Relaxed structures from a DFT study of interstitial Na at the perfect screw dislocation in ZnTe (F-43m)

They can include metastable forms and reference structures, such as a clean host or a free molecule. Learned potentials proposed many of the starting structures, and made any amorphous part.

The defect in the dipole's cell (NaTe288Zn288, net moment 1 μB), relaxed in r2SCAN:
577
Lattice="22.9788 -21.1906 2.1604 22.2197 21.1906 -2.162 0 0 17.2967" pbc="T T T"
Zn 32.45 11.053 -1.027
Te 14.897 10.081 -0.859
Te 29.931 10.226 -0.796
Zn 14.912 7.431 -0.749
Zn 17.397 10.964 -0.683
Te 17.392 13.61 -0.666
Zn 27.394 14.598 -0.664
Te 19.933 6.578 -0.562
Te 27.44 6.675 -0.599
Te 22.414 10.14 -0.595
Zn 24.906 11.049 -0.628
Te 24.9 13.698 -0.572
Zn 19.881 14.517 -0.555
Zn 22.42 7.492 -0.532
Zn 19.955 3.93 -0.378
Te 19.858 17.163 -0.402
Zn 22.336 18.082 -0.37
Te 22.247 20.725 -0.085
Te 22.599 -0.467 0.046
Zn 36.518 0.36 -0.005
Zn 25.047 0.477 0.021
Te 15.205 -0.556 0.148
Zn 17.647 0.375 0.052
Zn 22.697 -3.107 0.332
Te 6.111 3.156 0.339
Te 27.671 -3.96 0.422
Zn 30.11 -3.06 0.41
Zn 38.789 3.886 0.487
Zn 15.228 -3.172 0.555
Zn 8.56 4.102 0.638
Te 36.298 2.973 0.703
Te 8.598 6.724 0.764
Te 32.832 -7.491 0.86
Zn 12.745 -6.667 0.962
Te 12.739 -4.036 0.968
Zn 33.733 7.493 0.983
Te 11.119 10.145 1.029
Zn 11.131 7.494 1.131
Te 33.716 10.143 1.091
Te 10.224 -7.488 1.249
Zn 35.352 -6.673 1.19
Te 35.335 -4.032 1.213
Na 32.658 -1.381 1.168
Te 31.204 6.702 1.33
Zn 13.639 10.972 1.27
Te 13.687 2.945 1.411
Zn 31.177 4.066 1.419
Zn 28.667 11.094 1.39
Zn 7.662 -3.084 1.546
Te 16.165 6.531 1.452
Te 18.655 10.089 1.495
Te 26.173 10.188 1.523
Te 28.669 13.741 1.469
Zn 16.133 14.484 1.487
Zn 37.835 -3.168 1.621
Zn 16.173 3.869 1.636
Te 23.687 6.631 1.641
Zn 18.658 7.438 1.576
Zn 26.175 7.541 1.565
Zn 21.147 10.999 1.563
Te 21.142 13.649 1.603
Zn 23.63 14.559 1.606
Te 5.15 -3.939 1.668
Te 28.716 3.158 1.733
Te 21.238 3.059 1.818
Zn 23.711 3.988 1.813
Te 23.603 17.208 1.766
Te 7.42 -0.414 1.97
Te 37.845 -0.544 2.06
Zn 40.291 0.39 2.103
Zn 2.481 0.473 2.078
Zn 28.787 0.54 2.108
Te 18.901 -0.513 2.238
Te 26.34 -0.421 2.198
Zn 13.814 0.313 2.207
Zn 21.352 0.424 2.178
Zn 24.097 -17.201 2.446
Zn 9.681 0.695 2.444
Te 21.626 -18.129 2.456
Te 23.972 -3.98 2.519
Zn 18.961 -3.153 2.531
Zn 4.844 4.042 2.515
Te 24.07 -14.557 2.63
Zn 26.449 -3.057 2.571
Te 40.096 3.015 2.587
Zn 19.043 -13.744 2.706
Zn 26.553 -13.642 2.694
Te 26.552 -10.996 2.75
Zn 21.525 -10.187 2.72
Te 21.518 -7.539 2.69
Zn 24.005 -6.629 2.677
Te 16.488 -4.066 2.709
Te 16.55 -14.646 2.833
Te 19.035 -11.095 2.796
Te 29.048 -7.446 2.808
Zn 16.502 -6.704 2.822
Te 31.545 -3.922 2.774
Te 9.868 3.255 2.83
Zn 29.046 -10.097 2.884
Zn 14.011 -10.209 3.023
Zn 31.568 -6.602 2.972
Zn 35.064 3.924 2.983
Te 14.003 -7.567 3.089
Te 35 6.578 3.093
Zn 11.499 -3.089 3.161
Te 12.395 6.579 3.349
Zn 32.45 11.046 3.296
Te 36.613 -7.576 3.381
Zn 34.122 -3.202 3.436
Te 11.64 -0.497 3.435
Zn 8.962 -6.579 3.458
Te 34.319 -0.577 3.453
Zn 12.442 3.927 3.462
Zn 29.931 7.57 3.516
Te 14.895 10.081 3.466
Te 29.933 10.211 3.522
Te 8.97 -3.921 3.634
Te 32.484 3.258 3.577
Zn 14.911 7.432 3.575
Zn 17.395 10.962 3.641
Te 27.441 6.673 3.725
Te 22.413 10.14 3.728
Zn 24.905 11.048 3.694
Te 17.391 13.608 3.658
Zn 27.394 14.598 3.66
Te 39.099 -4.067 3.78
Te 19.931 6.578 3.761
Zn 22.418 7.492 3.792
Te 24.899 13.697 3.751
Zn 19.88 14.516 3.769
Zn 3.867 -3.073 3.872
Zn 41.577 -3.149 3.934
Te 17.479 3.001 3.859
Zn 19.954 3.931 3.943
Zn 27.448 4.034 3.89
Te 19.856 17.162 3.923
Te 24.979 3.107 3.996
Zn 22.333 18.082 3.954
Zn 32.28 0.739 4.081
Te 41.525 -0.509 4.241
Te 3.731 -0.427 4.202
Zn 6.167 0.54 4.188
Te 22.244 20.724 4.243
Zn 36.607 0.372 4.332
Zn 43.977 0.427 4.271
Zn 25.078 0.472 4.326
Te 22.62 -0.465 4.36
Te 30.006 -0.409 4.373
Zn 17.644 0.375 4.374
Te 15.203 -0.557 4.471
Te 25.36 -18.083 4.585
Zn 20.351 -17.251 4.656
Te 20.227 -4.028 4.705
Zn 22.702 -3.106 4.656
Te 6.11 3.155 4.663
Te 20.318 -14.606 4.843
Zn 22.803 -13.692 4.804
Zn 20.253 -6.673 4.85
Te 27.75 -3.932 4.763
Zn 38.803 3.888 4.818
Te 27.817 -14.51 4.858
Te 22.794 -11.045 4.878
Zn 25.284 -10.136 4.903
Te 25.279 -7.486 4.853
Zn 27.772 -6.585 4.943
Zn 15.226 -3.173 4.879
Zn 30.262 -3.069 4.882
Zn 15.292 -13.752 5.036
Zn 17.772 -10.223 4.975
Te 17.765 -7.578 4.972
Te 36.317 2.966 5.044
Zn 8.559 4.101 4.963
Zn 30.302 -13.608 5.061
Te 30.309 -10.969 5.072
Te 8.597 6.723 5.088
Te 15.272 -11.103 5.152
Te 32.826 -7.493 5.194
Zn 32.828 -10.145 5.307
Zn 12.743 -6.67 5.286
Te 12.738 -4.039 5.291
Zn 33.734 7.489 5.313
Te 11.118 10.142 5.353
Te 33.716 10.14 5.415
Zn 35.361 -6.724 5.529
Zn 11.13 7.492 5.455
Te 10.223 -7.494 5.573
Te 35.375 -4.099 5.588
Zn 13.639 10.962 5.604
Te 13.687 2.944 5.735
Te 31.199 6.718 5.661
Zn 28.668 11.087 5.709
Zn 31.164 4.097 5.78
Te 16.165 6.528 5.774
Te 18.655 10.088 5.819
Te 26.172 10.188 5.845
Te 28.668 13.735 5.79
Zn 16.135 14.477 5.815
Zn 37.858 -3.173 5.947
Zn 7.662 -3.085 5.869
Zn 18.658 7.437 5.9
Zn 26.173 7.542 5.889
Zn 21.147 10.998 5.887
Te 21.143 13.647 5.925
Zn 23.631 14.558 5.929
Te 5.15 -3.94 5.991
Zn 16.173 3.867 5.959
Te 23.686 6.629 5.962
Te 21.234 3.058 6.139
Te 28.71 3.155 6.067
Zn 23.707 3.985 6.136
Te 23.605 17.207 6.088
Te 7.42 -0.415 6.293
Te 37.843 -0.567 6.419
Zn 40.278 0.375 6.438
Zn 2.478 0.472 6.403
Te 26.317 -0.427 6.53
Zn 13.812 0.312 6.531
Zn 21.355 0.423 6.489
Zn 28.752 0.539 6.5
Te 18.903 -0.513 6.556
Te 21.624 -18.129 6.784
Zn 24.094 -17.201 6.772
Te 23.976 -3.981 6.84
Zn 9.681 0.694 6.766
Zn 4.843 4.042 6.839
Zn 18.96 -3.153 6.853
Zn 26.459 -3.069 6.884
Te 40.09 3.004 6.921
Te 24.069 -14.557 6.955
Zn 19.045 -13.744 7.031
Zn 26.552 -13.641 7.018
Zn 21.525 -10.187 7.044
Te 21.518 -7.539 7.014
Zn 24.005 -6.629 7
Te 16.488 -4.067 7.032
Te 19.035 -11.095 7.12
Te 26.551 -10.996 7.074
Te 29.049 -7.446 7.132
Zn 16.501 -6.705 7.145
Te 31.575 -3.914 7.119
Te 16.552 -14.646 7.161
Zn 29.046 -10.094 7.209
Te 9.868 3.254 7.154
Zn 14.011 -10.211 7.348
Zn 31.561 -6.572 7.305
Zn 35.038 3.915 7.34
Te 14.002 -7.569 7.412
Te 34.995 6.572 7.422
Zn 11.497 -3.091 7.485
Te 34.268 -0.517 7.515
Zn 32.448 11.046 7.621
Te 36.616 -7.59 7.726
Zn 34.1 -3.104 7.684
Te 12.396 6.578 7.673
Zn 8.961 -6.581 7.781
Te 11.639 -0.499 7.76
Zn 12.442 3.925 7.786
Te 14.901 10.069 7.793
Te 29.93 10.215 7.847
Te 32.464 3.247 7.915
Zn 14.913 7.423 7.901
Zn 29.925 7.575 7.853
Te 8.969 -3.923 7.957
Te 27.435 6.677 8.049
Zn 17.399 10.959 7.968
Zn 24.904 11.049 8.018
Te 17.397 13.604 7.985
Zn 27.392 14.6 7.98
Te 39.104 -4.077 8.113
Te 19.931 6.577 8.085
Zn 22.418 7.491 8.115
Te 22.412 10.139 8.051
Te 24.899 13.698 8.074
Zn 19.884 14.513 8.094
Zn 3.868 -3.072 8.194
Te 17.478 3.001 8.184
Zn 27.438 4.038 8.222
Te 19.864 17.157 8.246
Zn 41.576 -3.153 8.264
Te 24.97 3.107 8.319
Zn 19.954 3.929 8.267
Zn 22.34 18.08 8.278
Zn 32.269 0.699 8.382
Te 3.735 -0.426 8.524
Zn 6.169 0.541 8.511
Te 41.518 -0.514 8.576
Zn 43.969 0.423 8.601
Te 22.252 20.723 8.563
Te 22.599 -0.469 8.681
Te 29.991 -0.422 8.713
Zn 36.425 0.34 8.692
Zn 17.644 0.375 8.693
Zn 25.05 0.472 8.652
Te 15.203 -0.557 8.793
Te 25.359 -18.083 8.91
Zn 20.343 -17.257 8.985
Te 20.224 -4.031 9.026
Zn 22.699 -3.11 8.975
Te 6.111 3.156 8.987
Zn 22.799 -13.696 9.13
Te 27.741 -3.939 9.087
Zn 38.771 3.873 9.147
Te 20.314 -14.61 9.169
Te 27.817 -14.51 9.181
Te 22.791 -11.049 9.202
Zn 25.281 -10.139 9.228
Te 25.275 -7.491 9.177
Zn 20.249 -6.676 9.173
Zn 15.224 -3.173 9.201
Zn 30.253 -3.082 9.205
Zn 17.769 -10.226 9.3
Te 17.762 -7.581 9.295
Zn 27.768 -6.589 9.265
Zn 8.56 4.102 9.287
Zn 15.287 -13.756 9.365
Zn 30.302 -13.607 9.385
Te 30.311 -10.969 9.395
Te 36.285 2.961 9.399
Te 8.598 6.724 9.411
Te 15.269 -11.107 9.477
Te 32.825 -7.491 9.515
Zn 32.83 -10.14 9.63
Zn 12.743 -6.67 9.61
Te 12.736 -4.039 9.615
Zn 33.724 7.488 9.643
Te 11.119 10.144 9.676
Te 33.714 10.14 9.739
Zn 35.345 -6.671 9.843
Zn 11.131 7.494 9.778
Te 10.222 -7.494 9.896
Te 35.343 -4.041 9.87
Zn 13.64 10.966 9.918
Te 31.193 6.711 9.988
Zn 28.663 11.1 10.029
Te 13.688 2.944 10.059
Zn 31.169 4.082 10.136
Te 16.167 6.528 10.103
Te 18.657 10.087 10.146
Te 28.667 13.745 10.112
Zn 16.136 14.485 10.135
Zn 7.661 -3.084 10.193
Zn 18.66 7.436 10.226
Zn 26.169 7.544 10.216
Te 26.171 10.191 10.169
Zn 21.148 10.998 10.213
Te 5.149 -3.938 10.314
Zn 37.833 -3.172 10.262
Zn 16.175 3.866 10.286
Te 23.684 6.63 10.287
Te 21.144 13.646 10.253
Zn 23.632 14.558 10.255
Te 28.697 3.159 10.39
Te 23.604 17.206 10.415
Te 21.233 3.058 10.464
Zn 23.707 3.985 10.463
Te 7.422 -0.413 10.617
Te 37.79 -0.568 10.726
Zn 2.484 0.473 10.726
Te 26.288 -0.429 10.848
Zn 21.343 0.423 10.811
Zn 40.232 0.371 10.756
Zn 28.724 0.541 10.799
Te 18.894 -0.515 10.88
Zn 13.816 0.313 10.855
Te 21.622 -18.133 11.11
Zn 24.092 -17.204 11.097
Zn 9.683 0.696 11.09
Te 23.964 -3.987 11.162
Zn 18.956 -3.155 11.174
Zn 26.445 -3.069 11.199
Te 40.08 3.001 11.243
Zn 4.845 4.042 11.163
Te 24.067 -14.56 11.279
Zn 26.55 -13.644 11.342
Te 21.512 -7.544 11.337
Zn 23.998 -6.634 11.322
Zn 19.035 -13.751 11.356
Te 19.03 -11.101 11.444
Te 26.55 -10.999 11.398
Zn 21.52 -10.192 11.368
Te 16.484 -4.068 11.354
Te 31.572 -3.92 11.439
Te 16.543 -14.656 11.487
Zn 29.044 -10.097 11.531
Te 29.046 -7.451 11.456
Zn 16.499 -6.706 11.469
Te 9.87 3.256 11.478
Zn 31.558 -6.571 11.623
Zn 14.008 -10.212 11.673
Te 14.001 -7.57 11.736
Zn 34.955 3.915 11.689
Te 34.986 6.574 11.75
Zn 11.498 -3.089 11.809
Te 34.121 -0.443 11.875
Zn 32.449 11.053 11.943
Te 36.619 -7.586 12.023
Zn 34.094 -3.029 11.971
Te 12.397 6.58 11.997
Zn 8.961 -6.577 12.104
Te 11.642 -0.497 12.083
Zn 12.443 3.927 12.11
Te 14.896 10.082 12.117
Te 32.436 3.164 12.24
Zn 14.912 7.432 12.225
Zn 29.915 7.602 12.157
Te 29.926 10.236 12.165
Te 8.97 -3.919 12.281
Zn 17.397 10.963 12.292
Zn 24.906 11.049 12.343
Te 17.393 13.609 12.309
Zn 27.395 14.599 12.308
Te 39.109 -4.068 12.425
Te 19.933 6.576 12.412
Te 27.434 6.68 12.372
Zn 22.42 7.491 12.442
Te 22.415 10.139 12.377
Te 24.9 13.698 12.4
Zn 19.881 14.516 12.418
Zn 3.869 -3.073 12.52
Te 17.48 3 12.51
Zn 41.582 -3.152 12.58
Te 24.971 3.111 12.646
Zn 19.956 3.929 12.594
Zn 27.445 4.037 12.552
Te 19.857 17.162 12.573
Zn 22.334 18.081 12.603
Te 3.735 -0.427 12.85
Zn 6.17 0.541 12.836
Te 41.524 -0.512 12.874
Zn 43.975 0.425 12.914
Te 22.246 20.724 12.885
Te 22.584 -0.471 13.004
Te 29.933 -0.445 12.985
Zn 36.359 0.279 12.985
Zn 17.647 0.374 13.022
Zn 25.03 0.475 12.966
Te 15.205 -0.556 13.119
Te 25.361 -18.083 13.233
Zn 20.335 -17.263 13.307
Te 20.214 -4.034 13.349
Zn 22.686 -3.111 13.292
Zn 32.302 0.651 13.329
Te 6.112 3.156 13.311
Te 27.716 -3.958 13.406
Te 20.31 -14.615 13.492
Te 27.818 -14.51 13.505
Zn 22.795 -13.701 13.453
Te 22.787 -11.054 13.526
Te 25.265 -7.501 13.5
Zn 20.246 -6.678 13.496
Zn 15.227 -3.172 13.527
Zn 30.209 -3.067 13.483
Zn 38.766 3.873 13.466
Zn 17.765 -10.228 13.623
Zn 25.276 -10.147 13.551
Te 17.76 -7.583 13.619
Zn 27.756 -6.603 13.584
Zn 8.561 4.103 13.611
Zn 15.277 -13.761 13.688
Zn 30.303 -13.607 13.709
Te 30.312 -10.969 13.718
Te 36.286 2.946 13.699
Te 8.599 6.725 13.736
Te 15.267 -11.109 13.801
Te 32.828 -7.49 13.836
Zn 12.744 -6.667 13.933
Te 12.738 -4.036 13.939
Zn 32.83 -10.141 13.953
Zn 33.728 7.51 13.957
Te 11.121 10.145 14
Zn 35.358 -6.7 14.147
Te 35.387 -4.072 14.116
Zn 11.132 7.495 14.103
Te 33.718 10.159 14.063
Te 10.223 -7.487 14.219
Zn 13.638 10.978 14.247
Te 31.186 6.776 14.295
Te 13.688 2.945 14.384
Zn 31.203 4.166 14.373
Te 16.166 6.53 14.425
Zn 28.668 11.094 14.361
Te 28.669 13.742 14.441
Zn 7.663 -3.084 14.518
Zn 18.66 7.438 14.55
Zn 26.175 7.545 14.54
Te 18.657 10.089 14.469
Te 26.173 10.191 14.496
Zn 21.148 10.999 14.536
Zn 16.133 14.488 14.46
Te 5.151 -3.939 14.64
Zn 37.856 -3.159 14.583
Zn 16.174 3.868 14.609
Te 23.688 6.63 14.614
Te 21.143 13.648 14.576
Zn 23.632 14.558 14.579
Te 28.734 3.162 14.702
Te 23.604 17.207 14.738
Te 21.235 3.058 14.792
Zn 23.708 3.985 14.789
Te 7.422 -0.414 14.942
Te 37.838 -0.543 15.01
Zn 2.481 0.472 15.049
Zn 28.664 0.524 15.037
Zn 21.352 0.423 15.146
Zn 40.277 0.384 15.06
Te 18.9 -0.513 15.21
Te 26.247 -0.431 15.174
Zn 13.816 0.314 15.18
Te 21.624 -18.131 15.43
Zn 24.094 -17.203 15.419
Zn 9.684 0.696 15.416
Te 23.944 -3.992 15.483
Zn 18.961 -3.153 15.503
Zn 26.414 -3.067 15.498
Zn 4.845 4.042 15.487
Te 24.068 -14.559 15.603
Zn 23.994 -6.639 15.645
Te 40.09 3.01 15.56
Zn 19.034 -13.752 15.678
Zn 26.551 -13.644 15.666
Te 26.551 -10.998 15.722
Zn 21.518 -10.194 15.692
Te 21.508 -7.547 15.662
Te 16.488 -4.065 15.681
Te 31.576 -3.917 15.738
Te 16.542 -14.656 15.808
Te 19.029 -11.101 15.768
Te 29.049 -7.451 15.775
Zn 16.503 -6.702 15.793
Te 9.869 3.256 15.803
Zn 29.047 -10.099 15.855
Zn 31.561 -6.58 15.946
Zn 32.132 0.772 15.922
Zn 35.04 3.939 15.933
Zn 14.013 -10.203 15.995
Te 14.004 -7.562 16.06
Zn 11.499 -3.089 16.134
Te 34.998 6.594 16.063
Zn 34.156 -3.164 16.206
Te 34.336 -0.556 16.165
Te 12.396 6.58 16.321
Te 36.611 -7.568 16.357
Zn 8.962 -6.578 16.43
Te 11.642 -0.497 16.408
Zn 12.443 3.927 16.434
Te 32.474 3.292 16.5
Zn 29.925 7.587 16.5
Te 8.971 -3.919 16.606
Te 39.095 -4.062 16.758
Zn 3.869 -3.073 16.844
Te 17.48 3.001 16.834
Zn 27.454 4.031 16.842
Zn 41.574 -3.148 16.91
Te 24.98 3.11 16.972
Te 41.522 -0.506 17.203
Te 3.733 -0.427 17.173
Te 30.017 -0.369 17.245
Zn 43.976 0.426 17.241
Zn 6.169 0.541 17.16
Te 25.361 -18.083 17.557
Zn 20.344 -17.254 17.628
Te 20.223 -4.03 17.678
Te 20.314 -14.609 17.815
Te 27.818 -14.509 17.83
Zn 22.799 -13.697 17.777
Te 22.789 -11.05 17.85
Te 25.268 -7.497 17.824
Zn 20.25 -6.674 17.823
Zn 17.772 -10.222 17.947
Zn 25.278 -10.145 17.875
Te 17.764 -7.578 17.944
Zn 27.764 -6.614 17.907
Zn 15.289 -13.746 18.007
Zn 30.304 -13.606 18.033
Te 30.312 -10.967 18.044
Te 15.273 -11.098 18.124
Zn 32.833 -10.145 18.278
